Calculated properties

PBEsol on HSE06 geometries gives Au_Si-S_Si in Si-I (Q = 0, S = 1/2, point group ~Cs) a net unpaired spin on all gold atoms combined of 0.16 electrons, a net unpaired spin on all sulfur atoms combined of 0.01 electrons and a net unpaired spin on all silicon atoms combined of 0.82 electrons. optB88-vdW//rev-vdW-DF2 predicts that CH3CH2I(ads) → CH3CHI(ads) + H(ads) on Ir(111) at a CO precoverage of 7.8 nm⁻² (surface cell area 1.03 nm²) (remark: not checked against measurements; the layer rearranges into a higher form than its reference, and a lower one may exist; an adsorbed state may be short-lived) has an energy of reaction with all species adsorbed separately of 0.57 eV. RPBE//rev-vdW-DF2 gives the reaction Ta(N(CH3)2)5(g) + 31/9 [Al(CH3)2Cl]2(g) + 2 H2(g) → Al3Ta(s) + 4/9 Al(CH3)3(g) + 31/9 Al(CH3)Cl2(g) + 5 CH3NCH2(g) + 9 CH4(g) (remark: this method missed its lab check, putting depositions too far uphill) a ZPE-uncorrected reaction energy (electronic energies only) of 1.45 eV, a reaction free energy at 200 °C with each gas at 1 bar of -6.68 eV, a reaction free energy at 300 °C with each gas at 1 bar of -8.28 eV and a reaction free energy at 400 °C with each gas at 1 bar of -9.85 eV. PBEsol on r²SCAN geometries gives Pd diffusing by the vacancy mechanism in TaSi2 (P6222) (substituting for Ta, as a complex with a vacant Ta site) (remark: not checked against measurements) an E_b(solute–vacancy), with E_b > 0 for attraction of 0.14 eV. RPBE gives an isolated Ni adatom on Ni(111) biaxially compressed by 3% (remark: the same calculation in r2SCAN+rVV10 missed its lab check on metal adatoms) an adatom binding energy relative to the free atom (negative = bound) of -3.118 eV. rev-vdW-DF2//r²SCAN+rVV10 gives the ligand transfer F* + B(OCH3)3 → OCH3* + BF(OCH3)2, which hands OCH3 to a top Zn atom (originally bonded to 4 F and 1 O) on fluorinated wurtzite ZnO(10-10), with 11.9 F per nm² (1.34 nm² cell) (remark: r2SCAN+rVV10 missed its lab check on barriers; a higher saddle may lie on the way; a lower path may exist; the saddle covers only a later part of the step; the surface is metastable, as it has a lower form) an E_TS − E_separated reactants of -0.28 eV. r²SCAN+rVV10 gives the reaction O-H* + Zr(NMe2)4 → O-Zr(NMe2)3* + HNMe2 (first ligand exchange) on monoclinic HfO2(-111) surface, hydroxylated to 2.3 terminal OH nm⁻² and 2.3 bridging OH nm⁻², with 2.3 H2O nm⁻² (1.31 nm² surface cell) (remark: other bonds change too) a Zr-O bond length of the newly formed bond in the product of 2.10 Å. DD-RSH-CAM gives interstitial Ag in alpha-NbO2 (I41/a) (remark: this charge state isn't settled) a nearest-neighbor Ag-O distance (charge state +3) of 2.15 Å, a nearest-neighbor Ag-O distance (charge state +1) of 2.11 Å and a nearest-neighbor Ag-O distance (charge state -1) of 2.16 Å. DD-RSH-CAM gives Ag_i in orthorhombic Ta3N5 a nearest-neighbor Ag-N distance (charge state +3) of 2.08 Å and a nearest-neighbor Ag-N distance (charge state +1) of 2.44 Å. DFT-HSE06 predicts that Re on Ti's site in rutile TiO2 (P42/mnm) (net spin 0 μB at charge +3 and 1 μB at charge +2) (remark: depends on the cell's size; the host also self-traps holes; such barriers missed their lab check, and real ones can be far lower) has a classical hole-capture energy barrier from the crossing of the configuration-coordinate curves, initial charge +2 of 0.20 eV and a non-radiative hole-capture barrier by Marcus theory, starting from charge state +2 of 0.21 eV. ωB97M-V//ωB97X-D3(BJ) gives the gas-phase dissociation LaCl3(NMe3)⁺ (in loosely held pieces) → LaCl3⁺ + NMe3 (remark: not checked against measurements) a dissociation energy D_0 of 3.07 eV. HISS predicts that V_O-H_i in α-quartz SiO2 (P3221) (total spin moment of 1 μB in the 0 charge state and 0 μB in the -1 charge state, with a metastable structure in the 0 charge state) (remark: one charge is never the lowest (negative U); such values missed their lab check) has a vertical emission energy for radiative electron capture at charge state 0 of 0.19 eV, a vertical defect-to-conduction-band transition energy, initial charge -1 of 5.42 eV, a vertical optical emission energy, defect to valence band, charge -1 before capture of 3.55 eV and a vertical optical transition energy for hole ionization at q = 0 of 8.78 eV. HSE06 (partly with r²SCAN force constants) + T-matrix and Boltzmann transport gives As_N in beta-Si3N4 (P63/m) (6h N site, -2 charge state, off-site relaxed As, carrier–phonon scattering neglected, defect density 1×10²⁰ /cm³, isotropic average) (remark: the same calculation in r2SCAN missed its lab check on dopants that give free carriers; the defect's scattering is probably a little low; may not be converged in the phonon mesh; this method makes the pure crystal's conductivity far too high) a lattice thermal conductivity at room temperature with a boundary scattering length of 20 nm of 14.7 W/m-K, a lattice thermal conductivity at room temperature with a boundary scattering length of 100 nm of 24.3 W/m-K and a lattice thermal conductivity at room temperature with a boundary scattering length of 1000 nm of 37.5 W/m-K. DFT-HSE06 gives Ga on Si's site near the interface of Si3N4 on the polar faces of Al0.25Ga0.75N (1.7 Å into the amorphous Si3N4 from interface 1, the metal face, (0001), of Al0.25Ga0.75N against Si3N4, at a site bonded to 4 N) (remark: one site in one model) a total spin magnetisation in charge state -1 of 0.00 Bohr magnetons, a nearest-neighbor distance of the Ga atom, to N, charge state -1 of 1.866 Å and an IAO-based partial atomic charge on Ga at total charge -1 of 0.87 e. DFT-r2SCAN gives a single N atom inserted into amorphous Ta50C25N25 (zero-point energy omitted, average of the model structures) (remark: not checked against measurements; a most stable site has a host atom moved to another place, and a lower one may have been missed; a cell of the glass isn't fully settled; the settled glass's own saddles weren't calculated, which makes the barrier unsure; leaves out a cell with no converged saddle; exchange with the host's own atoms wasn't searched, and may be easier; for H in metallic glasses such barriers are mostly above the measured ones; a learned potential made the glass) a diffusion barrier of 3.38 eV. HSE06-D3(BJ)//r²SCAN+rVV10 gives the etch step (*Ge)2(*GeH)Ge(OH) + HBr(g) → (*Ge)2(*GeH)GeBr + H2O(g) (HBr replacing OH) on Ge(100)-(2×1) saturated with coadsorbed OH and H (one of each per dimer, OH in a same-side arrangement along the row) (Ge centre, initial d(Ge–O) = 1.80 Å, d(Ge–Ge) = 2.44, 2.45, 2.52 Å, breaking the bond initially 1.80 Å long, 1.28 nm² cell) (remark: not checked against measurements; a proton is already shared or passed in the adsorbed state) an adsorption energy E_ads before reaction (negative = exothermic) of -0.99 eV.